First-principles data

When Pb on amorphous HfSiO4 is calculated with r2SCAN (remark: a learned potential made the glass; this method failed a lab check: effective work function on HfO₂), the effective work function is 4.218 eV.
We ran r2SCAN on OsRu on amorphous HfSiO4 (remark: a learned potential made the glass) and found that its work function of the parted electrode is 4.622 eV and its unrelaxed work of separation is 1.156 J/m².
When a film of B2Si2O7 on 1L-MoTe2 is calculated with r2SCAN with hybrid band edges (remark: a learned potential made the glass; this method failed its lab check), the electron barrier is 2.542 eV and the hole barrier is 6.511 eV.
When cubic NiAl(110)/half-Heusler HoNiSb(110) is calculated with r2SCAN+rVV10 with HSE06 band edges (remark: this method failed a lab check: a barrier's change between two metals on one substrate; 4f levels left out), the electron barrier is 0.10 eV and the hole barrier is 0.31 eV.
When delafossite PtCoO2(01-12)/spinel ZnCr2O4(100) is calculated with r2SCAN+rVV10 with HSE06 band edges (remark: this method failed a lab check: a barrier's change between two metals on one substrate), the electron barrier is 2.83 eV and the hole barrier is 1.42 eV.
When cubic LaAlO3(110) (distorted by relaxation)/rutile RuO2(100) is calculated with r2SCAN+rVV10 (remark: this method missed its lab check), the electronic permittivity of the film along the normal is 4.46.
We ran r2SCAN+rVV10 on trigonal SrZn2As2(0001)/hexagonal MoS2(0001) and found that its work of separation is 0.39 J/m², its shortest distance across is 2.77 Å and its interface dipole is 0.04 eV.
When Sb(0001) in contact with β-NaFeO2-structured MgSiN2(100) is calculated with r2SCAN+rVV10, the spacing is 2.26 Å.
We ran r2SCAN+rVV10 with HSE06 band edges on the MoSi2(110)/1L-GaSe contact (remark: this method failed a lab check: a barrier's change between two contacts, against spectra) and found that its electron barrier is 0.595 eV and its hole barrier is 2.393 eV.
When a VRh/Ge(111) Schottky contact is calculated with r2SCAN with HSE06 band edges (remark: this method failed its lab check), the electron barrier is 0.56 eV and the hole barrier is 0.09 eV.
When F-43m CuCl(110) on Pn-3m SiC2N4(110) is calculated with r2SCAN+rVV10 with HSE06 band edges, the valence offset (film less substrate) is 1.45 eV and the conduction offset (film less substrate) is -1.75 eV.
When an orthorhombic BaTiO3(100)/monoclinic Ag2SiS3(001) heterostructure is calculated with r2SCAN+rVV10 with HSE06 band edges, the valence offset (film less substrate) is 0.29 eV and the conduction offset (film less substrate) is 1.30 eV.